Computed values

| Formula | Symmetry | Functional | Result |
|---|---|---|---|
| Sr12Al14O33 | No. 1 | hybrid DFT (HSE06) | calculated direct band gap 4.08 eV; D_calc 3.46 g/cm3; energy relative to competing phases 5 meV/atom |
| Li5AsS4Br2 | No. 38 | r²SCAN+rVV10 | volume 20.1 Å3/atom |